Computed values

Task: estimate the MS1 result for Ba₂Sr₂InGa₃Al₄ (I4mm) (+4.5% shear strain between [110] and [001]).
Answer: computed band-gap energy 0.00 eV

Task: estimate the HSE06 hybrid DFT result for Zn2CdHgS3Se (Amm2) (+2.25% biaxial strain in the (100) plane, other dimensions held).
Answer: computed band-gap energy 1.36 eV

Q: What does HSE06 hybrid DFT give for Nb₁₀SnPb (C2/m) (-1.5% uniaxial strain along [100])?
A: The computed band-gap energy is 0.00 eV.

Task: estimate the HSE06 hybrid DFT result for zinc metasilicate ilmenite (-1.5% uniaxial strain along [1-100]).
Answer: computed band-gap energy 5.95 eV

Q: What does HSE06 hybrid DFT give for Li₂AcBSe₂S₂ (Fmm2)?
A: The computed band-gap energy is 2.54 eV.

Task: estimate the HISS result for VFe₄AlSi₂ (R3̄m).
Answer: computed band-gap energy 1.71 eV

Task: estimate the HSE06 hybrid DFT result for Ge₂SiN₄ (R3m).
Answer: computed band-gap energy 3.30 eV

Q: What does r2SCAN+SOC give for La₂PTe (R3̄m)?
A: The computed band-gap energy is 0.00 eV.